Computed values

When three-step thermal ALD of Ru on the Ru(0001) surface with sequential RuOF<sub>4</sub>, NH<sub>3</sub> and H<sub>2</sub> exposures (doses: 10 Pa for 2 s then 100 Pa for 10 s then 100 Pa for 10 s, with 5 s purges) is calculated with a mean-field microkinetic model on optB88-vdW//rev-vdW-DF2 (worse than guessing on published processes) (remark: this model missed its lab check; depends on steps whose barriers are unknown; no growth of Ru; that may be false, as this functional puts deposition too far uphill; a gap in growth may be false, as a full layer can jam in the model), the net Ru gain per ALD cycle at a substrate temperature of 300 °C is 0.057 atoms/nm².